First-principles data

When the bond-breaking step Ir(CH2CHCH2)3* → Ir(CH2CHCH2)2(CH2CHCH)* + hydrogen adatom on iridium (111) with a preadsorbed CH2CHCH2 density of 3.1 nm⁻² (in-plane cell area 1.61 nm²) is calculated with RPBE//rev-vdW-DF2 (remark: the barrier may be far too high, as the path may not begin at the reactant's lowest pose; the clean surface was searched harder than the layer; it binds differently on the clean surface), the ETS(covered) − ETS(clean), both relative to the gas phase is 1.37 eV.

When the reaction HCHO* → HCO* + H* on Mo(110) precovered with 10.7 F per nm² (1.12 nm² cell) is calculated with r2SCAN+rVV10//rev-vdW-DF2 (remark: the same calculation in rev-vdW-DF2 missed its lab check on clean surfaces' barriers; the layer has a lower arrangement that the search missed; the layer rearranges into a higher form than its reference, and a lower one may exist), the ETS(covered) − ETS(clean), both relative to the gas phase is 0.40 eV.

When the reaction ScCp3* → Sc(cyclo[CCHCHCHCH])Cp2* + H* on Al/Sc-terminated Al3Sc(111) precovered with 2.5 CH3CH(CH2)CH3 per nm² (in-plane cell area 2.03 nm²) is calculated with RPBE//rev-vdW-DF2, the ETS(covered) − ETS(clean), both relative to the gas phase is 0.77 eV.

We ran RPBE//rev-vdW-DF2 on the cleavage of HCHO* into HCO* and H* on the (0001) face of ruthenium predosed with 1.9 chd per square nanometre (1.59 nm² cell, chd: 1,3-cyclohexadiene) (remark: the clean surface's cell may differ in width) and found that its ETS(covered) − ETS(clean), both relative to the gas phase is -0.01 eV.

When the reaction SiH2I2* → SiHI2* + H* on Si-terminated Mo3Si(110) precovered with 7.4 Br per nm² (1.35 nm² cell) is calculated with optB88-vdW//rev-vdW-DF2 (remark: the same calculation in rev-vdW-DF2 missed its lab check on clean surfaces' barriers; the layer rearranges into a higher form than its reference, and a lower one may exist; only an estimate, as no saddle converged; it binds differently on the clean surface), the ETS(covered) − ETS(clean), both relative to the gas phase is 2.23 eV.

When the reaction Ti(CH3)Cl3* → Ti(CH2)Cl3* + H* on Si-terminated C54-TiSi2(111) precovered with 17.6 H per nm² (in-plane cell area 1.36 nm²) is calculated with RPBE//rev-vdW-DF2 (remark: the layer has a lower arrangement that the search missed; the surface itself rearranges; the layer rearranges into a higher form than its reference, and a lower one may exist; the search may have missed a lower arrangement of the layer; may include a further rebuilding of the surface; the clean surface was searched harder than the layer), the ETS(covered) − ETS(clean), both relative to the gas phase is 1.50 eV.

We ran optB88-vdW//rev-vdW-DF2 on the reaction Al(C2H5)3* → Al(C2H5)2* + C2H5* on Al/Ni-terminated NiAl(110) precovered with 3.0 (EtCp) per nm² (1.64 nm² cell) (remark: the same calculation in rev-vdW-DF2 missed its lab check on clean surfaces' barriers; it binds differently on the clean surface; the clean surface's cell may differ in width) and found that its ETS(covered) − ETS(clean), both relative to the gas phase is 1.03 eV.

When SiH4_ads + Br_ads → SiH3_ads + HBr_ads on the Si-terminated tetragonal MoSi2(112) surface pre-covered by 6.5 bromine atoms per square nanometre (in-plane cell area 1.24 nm²) is calculated with optB88-vdW//rev-vdW-DF2 (remark: the same calculation in rev-vdW-DF2 missed its lab check on clean surfaces' barriers; the layer has a lower arrangement that the search missed; the surface itself rearranges; the layer rearranges into a higher form than its reference, and a lower one may exist), the ETS(covered) − ETS(clean), both relative to the gas phase is 1.29 eV.